ωB97M-V/SMD//B3LYP-D4 run on fourth transition state in the aqueous cleavage of the Ge-N bond of GeF3-NHGe(OH)3 (a cluster model of the oxidised surface of a nitride of Ge) by HF, 3 further explicit waters, etchant at 1 mol/L, associative path; at this point: Ge-F forms and H transfer finished: WBI(Ge–N_leaving) = 0.55, IAO-derived charge of the germanium center = 1.84 e, leaving-nitrogen IAO charge = -0.87 e, WBI of the forming Ge–F bond = 0.06
ωB97M-V/SMD//B3LYP-D4 run on the fourth intermediate in the aqueous cleavage of the Ge-N bond of GeF3-NHGe(OH)3 (a cluster model of the oxidised surface of a nitride of Ge) by H2O2 (keeping its O-O bond), 3 further explicit waters, etchant at 1 mol/L, associative path; at this point: adduct finished: WBI(Ge–N_leaving) = 0.47, IAO-derived charge of the germanium center = 1.78 e, leaving-nitrogen IAO charge = -0.88 e